Calculations on a film, in (001) orientation, of HfCrP (about 8 Å thick) with r2SCAN (remark: doubtful) yield a magnetic moment of 0.04 μB per atom. Calculations on monoclinic KNaRu2O6(001) in C2/c (13.7 Å film) with BEEF-vdW (remark: not the ground state) yield a magnetic moment of 0.10 μB per atom. With PBEsol, we obtain for cubic Mn12Si3Ge in Pm-3m (remark: doubtful) a magnetic moment of 0.26 μB per atom. With HSE06, we obtain for BaVS3 in Cmc21 a magnetic moment of 0.20 μB per atom. With LDA, we obtain for trigonal Ba3MnSb2O6 in P-3m1 a magnetic moment of 0.36 μB per atom. With PBEsol, we obtain for tetragonal BaSrRu2O6(100) in I-42m (11.1 Å film) a magnetic moment of 0.28 μB per atom. With PBEsol, we obtain for a two-dimensional (2D) nanosheet of CrCl3 a magnetic moment of 0.75 μB per atom. With HSE06, we obtain for orthorhombic Mn5Ga6(010) in Immm (9.2 Å film) a magnetic moment of 1.75 μB per atom. With rev-vdW-DF2, we obtain for a two-dimensional (2D) nanosheet of tetragonal PuOI in P4/nmm (1 layer) a magnetic moment of 1.67 μB per atom. Calculations on Mn4FePtNi4 in P4mm with HSE06 yield a magnetic moment of 2.27 μB per atom. With PBEsol, we obtain for orthorhombic RuCo2Cu2Al5 in Amm2 a magnetic moment of 0.03 μB per atom. With rev-vdW-DF2, we obtain for monoclinic MnCuSn2S6 in Pm a magnetic moment of 0.43 μB per atom. Calculations on hexagonal CeCuAl(10-10) in P-62m (5.9 Å film) with PBEsol yield a magnetic moment of 0.31 μB per atom. Calculations on orthorhombic TiVO4 in Pmma with HISS yield a magnetic moment of 0.17 μB per atom. Calculations on trigonal Mg4Zn3NiO8 in P3m1 with r2SCAN yield a magnetic moment of 0.12 μB per atom. Calculations on hexagonal Sr2AgPdNi7Au in P-6m2 with PBEsol+SOC yield a magnetic moment of 0.24 μB per atom. Calculations on orthorhombic MnPt6Zn5(010) in Cmmm (18.1 Å film) with HSE06 (remark: not the ground state) yield a magnetic moment of 0.39 μB per atom. With optPBE-vdW, we obtain for monoclinic Y2V2O7(110) in C2/m (16.0 Å film) a magnetic moment of 0.18 μB per atom. Calculations on rhombohedral RbSmSe2 in R-3m with r2SCAN yield a magnetic moment of 1.25 μB per atom. Calculations on the (111) surface of Rb2ReCl6 in Fm-3m (11.5 Å film) with r2SCAN (remark: not the ground state) yield a magnetic moment of 0.33 μB per atom. With PBEsol, we obtain for a (0001) film of Fe2Co3 (about 10 Å thick ({111} on the underlying cubic axes)) (remark: not the ground state) a magnetic moment of 1.91 μB per atom. Calculations on tetragonal GdVO4 in I4_1/amd with PBE0 yield a magnetic moment of 1.17 μB per atom. Calculations on orthorhombic Cs2CuMnI2Cl4 in Fmmm with PBEsol yield a magnetic moment of 0.40 μB per atom. Calculations on the (001) surface of InCrO3 in Pnma (7.7 Å film) with r2SCAN+rVV10 (remark: not the ground state) yield a magnetic moment of 0.60 μB per atom. Calculations on a two-dimensional (2D) nanosheet of triclinic CuS2C2O6F6 in P-1 (1 layer) with rVV10 yield a magnetic moment of 0.06 μB per atom. Calculations on the (100) surface of RbGdTe4 in P4/nbm (10.1 Å film) with HSE06 yield a magnetic moment of 1.17 μB per atom. With BEEF-vdW, we obtain for orthorhombic MoMn2B4(100) in Immm (4.5 Å film) a magnetic moment of 0.64 μB per atom. With r2SCAN, we obtain for rhombohedral Nb7Mn6(10-11) in R-3m (8.4 Å film) a magnetic moment of 1.11 μB per atom. Calculations on orthorhombic Fe3Ni5 in Cmmm with LAK yield a magnetic moment of 1.54 μB per atom. With r2SCAN, we obtain for monoclinic Fe6Ga2Al(100) in C2/m (3.9 Å film) (remark: doubtful: the cells may differ in a second way, such as a distortion that only some of them made, so their differences needn't come from the stated change) a magnetic moment of 1.87 μB per atom. With r2SCAN, we obtain for the (11-20) surface of EuAuAs in P63/mmc (8.8 Å film) a magnetic moment of 2.33 μB per atom. Calculations on monoclinic LaNdAl2O2Se4 in Cm with PBEsol yield a magnetic moment of 0.30 μB per atom.